Calculated properties

Task: estimate the r²SCAN+rVV10 result for a Cl atom (bonded to 3 Rh of the surface) of reacted SiMe2Cl2 (split into C2H6ClSi (on Rh) and Cl (on Rh)) on Rh(111) (clean surface) (coverage 1.01 per nm²) (remark: other products may be lower).
Answer: minimum Cl–Rh bond distance to the substrate 2.40 Å, length of the longest bond from chlorine to surface rhodium 2.46 Å and perpendicular height above the outermost heavy atom of the adsorbate-free substrate 1.9 Å